* a Si dangling bond (backed by two Si and one O) near the interface of HfO2/SiO2 on Si(001), 0.5 Å into the Si from interface 4, the lower (001) face of Si against SiO2, total charge +1, reaction: Si-H → bare Si + H on a nearby anion: HISS (remark: one path at one site in one model; the products have a lower arrangement; the same calculation in HSE06 missed its lab check) energy of the final state relative to the neutral passivated site alone and a hole at the valence edge of Si 1.97 eV
* Si4O5N2 on Si(001), Si dangling bond (backed by three Si, a model of the Pb1 centre) near the interface, 1.0 Å into the Si from interface 2, total charge +1, reaction: Si-H → bare Si + H in a nearby bond: HSE06 hybrid DFT (remark: one path at one site in one model; the products have a lower arrangement; this method missed its lab check) energy of the final state relative to the neutral passivated site alone and a hole at the valence edge of Si 1.82 eV